Within DFT (PBE), a sheet of Y4C4IBr3 (remark: doubtful: it includes the strain energy of another functional's geometry) is found to have an enthalpy of mixing from the two-dimensional end members YCI and YCBr of the same structure type of 0.845 meV atom⁻¹.